Computed values

[HSE06] AlN (aluminum nitride), lithium incorporated on the aluminum sublattice neighboring oxygen incorporated on the nitrogen sublattice, charge 0, spin 1/2, about Cs symmetry, nucleus: N with 4 Al at 1.89 to 1.91 Å, 2.89 Å from the atom with the most spin, mean of 2 alike: isotropic ¹⁴N hyperfine coupling a = 3.45 MHz, axial ¹⁴N hyperfine coupling b (A∥ = a + 2b) = 2.53 MHz, quadrupole coupling eQVzz/h of ¹⁴N = 0.22 MHz, field-gradient asymmetry η = 0.40, net spin on the atom (in its Voronoi cell) = 0.043 electrons, net s spin on the atom (in its PAW sphere) = 0.002 electrons